Computed values

At the r²SCAN+rVV10 level, As1 Ga1 S1 Si1 [P3m1, No. 156] shows an electron effective mass of 0.48 m_e.
At the r²SCAN+rVV10 level, C14H13N3O3S [P21, No. 4] shows an electron effective mass of 5.20 m_e.